Simulation summary

1. amorphous Ru30Al45C25, melt-quenched: PBEsol (remark: some light atoms bonded to each other; not fully relaxed; a learned potential made the glass) density of states at the Fermi level 0.33 states/(eV atom)
2. Al$_3$Sc in Pm$\bar{3}$m, #221, random substitution of aluminum by palladium, 12.0 per 100 lattice sites, or 16% of the Al sites: PBEsol density of states at the Fermi level 0.43 states/(eV atom)